DFT results

formula & symmetry & theory & remark & formation energy [eV/atom] \\
\hline
Ni$_4$CuIn & F$\bar{4}$3m & HSE06 & doubtful: it includes the strain energy of another functional's geometry & 0.13 \\